Computed values

crystal; symmetry; theory; result
C4H10Al3FNO13P3; P-1; r²SCAN+rVV10; mean Bader basin volume (F) 13.8 Å³
C13H18N2O6; P-1; r²SCAN+rVV10; distance to the next valence band 0.19 eV
La2NiCu3Sb4; P-4m2; r²SCAN; "states at the Fermi level per eV per atom of its element (La 5d) 0.20; states at the Fermi level per eV per atom of its element (La 4f) 0.10; states at the Fermi level per eV per atom of its element (Ni 3d) 0.30; states at the Fermi level per eV per atom of its element (Cu 3d) 0.063; states at the Fermi level per eV per atom of its element (Sb 5s) 0.028; states at the Fermi level per eV per atom of its element (Sb 5p) 0.24"
Zr6ZnIn; P4/mmm; r²SCAN; states at the Fermi level 0.92 per eV per atom
CoRuF6; P1; r²SCAN+U; "gap slope with pressure -12.0 meV/GPa; calculated gap slope with log volume 0.78 eV; calculated least direct gap slope with log volume 0.71 eV; log moment slope with log volume 0.10; hydrostatic bulk modulus 65.6 GPa"
Dy2ReB6; Pbam; r²SCAN; "mean Bader basin volume (Dy) 13.5 Å³; mean Bader basin volume (Re) 15.4 Å³; mean Bader basin volume (B) 9.1 Å³"
K2ThO3; C2/m; r²SCAN; "electrons per atom (filled shells, O 2p) 4.9; band centre from the valence band top (filled shells, O 2p) -1.04 eV"
K2NaTlBr6; P21/c; r²SCAN+rVV10; band centre from the valence band top (filled shells, Br 4p) -0.84 eV